When NaAgN2O6 [R-3] is calculated with PBEsol+D3(BJ) (remark: doubtful), the hole mass (harmonic mean over directions) is 4.308 m_e. When ScLu3B8 [P6/mmm] (+2% biaxial strain in the (11-20) plane) is calculated with r²SCAN+SOC, the volume is 11.2 Å³ per atom. We ran DFT (r2SCAN) on cubic Laves phase Co2Zr (+1.6% uniaxial strain along [001], other dimensions held) and found that its mean distance to the nearest neighbour is 2.559 Å, its shortest distance from Co to its first shell of neighbours is 2.418 Å and its longest distance from Co to its first shell of neighbours is 2.438 Å. When MnP-type NiSi [Pnma] (-1% uniaxial strain along [100]) is calculated with hybrid DFT (HSE06), the lowest optical phonon at the zone centre (negative if imaginary) is 158.4 cm⁻¹. When TaW2MoAs4 [Amm2] is calculated with DFT (r2SCAN), the density is 11.92 g/cm³, the mean distance to the nearest neighbour is 2.562 Å, the lattice constant a is 3.366 Å, the lattice constant b is 6.726 Å, the lattice constant c is 11.62 Å and the mean distance from the As site to its 6 nearest neighbours is 2.568 Å. When Al3CuIrMo3 [P3m1] is calculated with hybrid DFT (HSE06), the calculated band gap is 0.00 eV. When PbAg2GeCl6 [R3] is calculated with DFT (PBEsol), the static dielectric constant is 24.9. When Co2MoTi3 [Fmm2] is calculated with MS1, the density of states within about 0.2 eV of the Fermi level is 1.233 states/eV per atom. We ran DFT (r2SCAN) on InTl2KBr4 [P2/m] and found that its volume is 36.8 Å³ per atom. When RhPt3Ca2 [R-3m] is calculated with optB86b-vdW, the formation energy is -0.86 eV per atom. We ran DFT (PBEsol) on ZnCd2BeTe4 [R3m] and found that its calculated band gap is 1.00 eV. When InLuB2O6 [R-3] is calculated with DD-RSH-CAM, the calculated band gap is 7.70 eV. When BiSrO3 [R3] is calculated with r²SCAN+D3(BJ)-ATM, the mean electronic relative permittivity is 4.522, the long-wavelength refractive index (mean over directions) is 2.127 and the birefringence (extraordinary less ordinary index) is 0.012. When Bi3SbTe4Br4 [Cm] is calculated with rVV10, the bulk modulus is 21 GPa. We ran r²SCAN+rVV10 on WTiSe2Te2 [P3m1] and found that its density of states within about 0.2 eV of the Fermi level is 0.236 states/eV per atom. We ran hybrid DFT (HSE06) on Zr4Hf [Immm] (+1% biaxial strain in the (010) plane) and found that its lowest optical phonon at the zone centre (negative if imaginary) is 61.95 cm⁻¹. When AlNb [Pnma] is calculated with DFT (PBEsol), the formation energy is -0.25 eV per atom. When InAl2Pt9 [P-3m1] is calculated with DFT (PBEsol), the density of states within about 0.4 eV of the Fermi level is 0.615 states/eV per atom, the shear modulus (Hill average) is 91.21 GPa, the Young's modulus (Hill average) is 243.4 GPa, the elastic constant C11 is 378.5 GPa, the elastic constant C12 is 183.2 GPa and the elastic constant C13 is 170.8 GPa. When InMgPt [F-43m] is calculated with r²SCAN+SOC (remark: doubtful), the energy of mixing from PtIn2 and PtMg2 in the Fm-3m structure is -52.43 meV/atom. When Pb5STe4 [R-3m] is calculated with DFT (PBEsol), the mean electron effective mass is 0.12 electron masses. When Ba3Zr2PbO9 [P-3m1] (-2.25% biaxial strain in the (0001) plane) is calculated with WC, the calculated smallest direct gap is 3.399 eV. When Zr4C2TeSe [P-6m2] is calculated with MACE-MPA-0 (machine-learned potential), the formation energy is -1.07 eV per atom. When ZnPb3S4 [Amm2] is calculated with DFT (LDA), the formation energy is -0.53 eV per atom. We ran DFT (r2SCAN) on InGa2AlAs4 [R3m] and found that its calculated smallest direct gap is 0.695 eV.